monoclinic HfO₂, substitutional Os on the Hf site, charge 0, spin 1, about C1 symmetry, nucleus: Hf with 7 O at 2.04 to 2.29 Å, 3.35 Å from the atom with the most spin, mean of 2 alike / HSE06 / net spin on the atom (in its Voronoi cell) 0.002 electrons / net d spin on the atom (in its PAW sphere) 0.001 electrons